DFT results

| Compound | Space group | Case | experiment | Theory | Heat of formation [eV/atom] |
|---|---|---|---|---|---|
| La2VTe4 | Imma | - | - | r2SCAN+rVV10 | -1.35 |
| brezinaite (Cr3S4) | C2/m | - | formation enthalpy = -599.2 kJ/mol (brezinaite, 298.15 K) | r2SCAN meta-GGA | -0.98 |
| BNO4 | P21 | - | - | r2SCAN+rVV10 | -1.16 |
| Pb2Sb | P-3m1 | no spin | - | r2SCAN+rVV10 | 0.05 |